{"formula": "Al2Cu", "sg": "P-3m1, #164", "xc": "PBEsol", "minimum optical phonon frequency ω_min at the Γ point (imaginary modes negative) [1/cm]": 160.7}
{"formula": "cubic sodium tantalate", "case": "uniaxially strained by +3% along [001], zero transverse strain", "xc": "PBE", "minimum optical phonon frequency ω_min at the Γ point (imaginary modes negative) [1/cm]": -197.7}
{"formula": "ordered InSb0.25As0.75", "sg": "P-43m, #215", "case": "+1% (001) biaxial strain", "xc": "MACE-MPA-0 (machine-learned potential)", "minimum optical phonon frequency ω_min at the Γ point (imaginary modes negative) [1/cm]": 48.60}
{"formula": "PbFCl", "sg": "P4/nmm, #129", "case": "fixed BaFCl cell", "xc": "r2SCAN", "minimum optical phonon frequency ω_min at the Γ point (imaginary modes negative) [1/cm]": -70.42}